amorphous indium gallium oxide with an atomic In:Ga ratio of 1:5, Ga atom (bonded to 4 O; 3.55 Å from the defect) at an O vacancy holding one H (charge -1; as H on metal; the missing O was bonded to 1 In and 2 Ga; nearest metals Ga at 1.7 Å, In at 1.9 Å, Ga at 2.1 Å, Ga at 3.1 Å and Ga at 3.6 Å) by r²SCAN (remark: not checked against measurements; a learned potential made the glass; metals trap two of the electrons, and in HSE06 such forms are almost never as stable as charge +1; without the cell's charged background, about 0.2 eV higher per unit of positive charge; with the core hole its sign may differ) => Ga 1s binding energy shift without final-state effects, relative to the Ga average in the defect-free film -0.08 eV, change in the atom's initial-state Ga 1s binding energy on introducing the defect -0.55 eV
cobalt disilicide (CoSi2) (Fm-3m), P bound to the Co vacancy, P next to 8 Si, including the vacancy's formation, P taken from P2 gas, removed Co referred to the pure element by r2SCAN+rVV10 on rescaled r2SCAN geometries (remark: not checked against measurements) => solution energy E_sol excluding zero-point energy 0.28 eV, solution energy including r2SCAN zero-point energy 0.31 eV
4H-SiC (P63mc), Cl on C's site next to N on C's site, 4H polytype, charge +1, spin 1/2, on the hexagonal site of C and the hexagonal site of C, about C1 symmetry, nucleus: Si with 3 C at 1.83 Å, 1 Cl at 2.43 Å and 2 Si at 2.64 Å, with the most spin by DD-PBE0 on HSE06 geometries (remark: the isotropic part lacks core polarization) => ²⁹Si Fermi contact term -82.9 MHz, ²⁹Si dipolar hyperfine coupling T (A∥ = a_iso + 2T) -42.4 MHz
Ta3N5 (Cmcm), Ce on Ta's site, on the 4c site with 6 N neighbours at a mean 2.08 Å, with the pure elements as reservoirs by rev-vdW-DF2 with HSE06 band edges (remark: not checked against measurements) => formation energy with the Fermi level at midgap 0.74 eV, energetically most favorable charge state, Fermi level halfway between VBM and CBM -1 e
diamond-cubic germanium (Fd-3m), complex of substitutional indium and substitutional nitrogen, at the measured lattice, charge -1, spin 1/2, about C3v symmetry, nucleus: N with 3 Ge at 2.05 to 2.06 Å and 1 In at 2.32 Å, part of the defect, 2.05 Å from the atom with the most spin by r2SCAN on HSE06 geometries (remark: the cell is far too small for this state; sensitive to the k-mesh; in a test radical the isotropic part was over 25% off the all-electron value) => isotropic part of the nitrogen-14 hyperfine tensor 133 MHz, ¹⁴N dipolar HFCC A_dip (A∥ = A_iso + 2A_dip) 0.74 MHz
β-Si3N4(0001) surface terminated with 6.0 NH2 and 6.0 NH per nm², band of the C-C stretch of CH3 bonded to C (mixed with the N-C stretch of CH3 bonded to N; the higher in wavenumber of 2 such; 2 modes per cell) at the reacting site before the step N-Hf(NH2)(NEtMe)2* + NH3 → N-Hf(NH2)2(NEtMe)* + HNEtMe (earlier: Hf(NEtMe)4 binds at N-H and loses NEtMe as HNEtMe, then NH3 replaces the grafted group's NEtMe with NH2, releasing HNEtMe), 1.5 nm² cell by rev-vdW-DF2 => average bond length for the stretching mode 1.528 angstrom
gas-phase reaction Ir(OH)2F4 + H2O → Ir(OH)3F3 + HF by r2SCAN-D4//ωB97X-D3(BJ) (remark: the same calculation in ωB97M-V missed its lab check on transition metals' reaction enthalpies; strong spin-orbit coupling is left out) => enthalpy change from reactants to products at 298 K -16.6 kJ mol⁻¹
GaMe3 adsorbed on fluorinated anatase TiO2(001), with 4.7 terminal F per nm², coverage 0.78 per nm², intact by r2SCAN+rVV10 (remark: the real surface's reconstruction is left out) => shortest C_ads–Ti_surf bond distance 2.35 angstrom, shortest Ga_ads–O_surf bond distance 2.05 angstrom, largest change in Ga–C bond distance upon adsorption 0.116 angstrom
amorphous oxide with a metal composition of In:Ga:Zn = 5:1:6, Zn atom (bonded to 4 O; 3.38 Å from the defect) at an O vacancy holding one H (charge -1; as H on metal; the missing O was bonded to 3 In and 1 Ga; nearest metals In at 2.2 Å, In at 2.6 Å, Ga at 2.7 Å, In at 2.8 Å and In at 3.3 Å) by LAK on r2SCAN geometries (remark: such values missed their lab check; a learned potential made the glass; it may ionize in a larger cell; metals trap two of the electrons, and in HSE06 such forms are almost never as stable as charge +1) => ⁶⁷Zn quadrupole coupling C_Q (eQV_zz/h) 18.8 MHz
hydroxylated monoclinic ZrO2(-111) at 2.3 terminal OH nm⁻², 2.3 bridging OH nm⁻² and 2.3 H2O nm⁻², etch step HBr(g) → Br (on 1 Zr) + H (on 1 O) (HBr splitting its H-Br bond, starting over Zr and O), 1.33 nm² cell by r2SCAN+rVV10 => dipole change Δμ per cell along the outward surface normal (adsorbed-product state minus starting surface) -0.26 e Å
triniobium aluminide (Nb3Al) (Pm-3n), freestanding [111]-oriented nanowire, 0.45 nm in diameter,, 8 atoms per repeat, as Al2Nb6 by RPBE on rescaled r2SCAN geometries (remark: partly reconstructed from the ideal cut; functionals differ widely on its moments) => Fermi-level DOS per atom 0.556 states/(eV atom)
aqueous cleavage of the Si-O bond of Si(CH3)3-OSi(OH)3 (a cluster model of a silylated oxide or low-k film) by two HF, 3 further explicit waters, etchant at 1 mol/L, its parts already together, direct path with no adduct by LC-ωPBE-D3(BJ)/SMD//B3LYP-D4 (remark: this method missed its lab check) => G_rel of the reactant complex (RC) at 25 °C, with the infinitely separated reactants set to zero 22.8 kJ mol⁻¹
aluminum antimonide (AlSb) (F-43m), copper interstitial at the Al-core 30-degree Shockley partial, Burgers vector 1/6⟨112⟩, line along ⟨110⟩, glide plane (111), core structure: glide set, with its core atoms paired along the line, one defect per 17.5 Å of line by r²SCAN => dNN(Cu) at the dislocation core, q = +1 2.58 angstrom, Löwdin charge on Cu at the dislocation core in charge state +1 0.74 e, distance of the lowest-energy site from the dislocation core centre, charge state +1 1.7 angstrom, excess Voronoi cell volume in the defect-free core at its preferred segregation site (charge state +1) 3.0 %
NbN (Fm-3m), under a constant hydrostatic pressure of 4 GPa, in tension along [111], other stresses relaxed, stress and strain counted from the hydrostatic state by r²SCAN (remark: in r2SCAN the structure is unstable, or nearly so, even before it's strained) => transverse strain along [1-10] at 60% tensile strain -9.8 %
corundum (alumina), fluorine incorporated on the oxygen sublattice, net spin 0 μB at charge +1 and 1 μB at charge 0 by DD-r2SCAN (remark: one charge is never the lowest (negative U); such values missed their lab check) => ΔE_rel at q = +1, initial geometry q = 0 2.83 eV, Huang–Rhys S of the final charge state +1 after a vertical transition at the geometry of charge state 0 47, effective phonon frequency ħΩ for charge state +1 in the +1/0 configuration coordinate diagram 56 meV, effective phonon frequency ħΩ for charge state 0 in the +1/0 configuration coordinate diagram 53 meV, PL band width W(0 K) for hole capture by the 0 state 0.93 eV
Si30C10O55H30 model of organosilicate glass (SiCOH) with a methyl-to-silicon ratio of 1:3, reaction Si-O + H2S → Si-SH + H-O of one molecule with one Si-O bond, at one 1.6 Å bond picked as typical, with the attacked Si bonded to 4 O, and the leaving O to 2 Si at an angle of 145° to the bond, at the transition state by r2SCAN+rVV10 (remark: the glass is a bond-switching model) => partial-Hessian imaginary frequency (remaining host atoms fixed) 169 cm^-1, leaving-group distance d(Si–O_lg) at the attacked Si 1.89 angstrom, r(Si_attacked–S_molecule) 2.35 angstrom, S(molecule)–H(transferred) distance 1.74 angstrom, O···H distance (leaving atom to transferred atom) 1.10 angstrom
purple plague (AuAl2) (Fm-3m), Sc in solid solution, rich limits set by the pure elements or spontaneous vacancies, ignoring other compounds by PBEsol on r2SCAN geometries (remark: the same calculation in r2SCAN missed its lab check) => equilibrium activation energy Q for diffusion via Al vacancies in the Au-rich limit, measured from its lowest-energy site 2.08 eV, Q (V_Al mechanism, equilibrium, Al-rich, from the most stable site) 2.76 eV
zinc-blende GaAs (F-43m), Ga on As's site next to interstitial H, net spin 0 μB at charge +1 and 1 μB at charge 0 by HISS (remark: the spin is unsure; this method missed its lab check) => (+/0) CTL above the VBM 0.34 eV, (+/0) CTL below the CBM 1.38 eV
amorphous indium zinc oxide with an atomic In:Zn ratio of 1:3, O atom (bonded to 3 In and 1 Zn at 2.00 to 2.36 Å), defect-free, quenched sample 7 by r²SCAN (remark: such values missed their lab check; a learned potential made the glass) => ¹⁷O quadrupolar coupling constant C_Q -2.12 MHz, quadrupole asymmetry parameter η 0.22
reaction Ru(dmbd)(CO)3* → Ru(dmbd)(CO)2* + CO* on Ru(10-15) precovered with 5.9 CO per nm², 1.69 nm² cell, dmbd: 2,3-dimethylbutadiene by harmonic transition-state theory on r2SCAN+rVV10//rev-vdW-DF2 (remark: the same calculation in rev-vdW-DF2 missed its lab check on clean surfaces' barriers; no saddle, and the path may rise further; may be too fast, as any rise to the separated fragments isn't counted) => log10 k_fwd (s⁻¹) at 200 °C 8.6, log10 k_fwd (s⁻¹) at 300 °C 9.3, log10 k_fwd (s⁻¹) at 400 °C 9.8
aminated monoclinic HfO2(001), with 3.8 bridging NH2 and 3.8 bridging OH per nm², reaction N-H* + MoO2Cl2 → N-MoO2Cl* + HCl (first ligand exchange), 1.06 nm² cell by ωB97M-V//r2SCAN+rVV10 (remark: r2SCAN+rVV10 missed its lab check on barriers; a higher saddle may lie on the way; a lower path may exist; the path ends above the lowest product, and the step's own rise may be far lower) => overall energy barrier including desorption (largest rise from any state to a later one) 2.15 eV
Si(100)-(2×1), with one H on each dimer atom, etch step (*Si)2(*SiH)SiH + F2(g) → (*Si)(*SiH)SiHF + *SiF (F2 breaking the Si-Si back bond; doped with P; P in place of a subsurface Si, two bonds from the site), 1.18 nm² cell by RPBE//r2SCAN+rVV10 (remark: not checked against measurements; a state is metallic, and so sensitive to the k-mesh; for very heavy doping, and the dopant's effect is uncertain by about 0.1 eV) => reaction energy ΔEr (product relative to isolated reactants) -5.93 eV
bare, unpassivated (100) TiN, surface Ti atom (bonded to 5 N, and to Cl of the adsorbate; level with the adsorbate-free surface's top heavy atom; one of 3 alike) beside intact adsorbed GaCl3, coverage 0.86 per nm² by RPBE ΔSCF on r2SCAN+rVV10 geometries (remark: its lab check passed, but had no case like this; partly dissociated, with a bond stretched by over 18%; at best metastable, as a reacted form is lower) => binding energy offset of the titanium 2p3/2 photoemission peak from the substrate's own peak 0.24 eV
ordered Ga0.75Al0.25P (P-43m), molybdenum incorporated on the gallium sublattice, an ordered alloy by HSE06 => ZPL energy for electron capture by the +1 charge state 1.26 eV, reorganisation energy λ for electron capture by a centre of charge +1 0.09 eV, vertical emission energy for radiative electron capture by the +1 state 1.17 eV, full width at half maximum of the emission band at room temperature for electron capture at charge +1 0.16 eV